Computed values

1. La5Pb3Se [P63/mcm], neutral C interstitial, 36-atom cell, from the pure elements: r2SCAN+SOC (remark: doubtful: it includes the strain energy of another functional's geometry) formation energy E_f 1.26 eV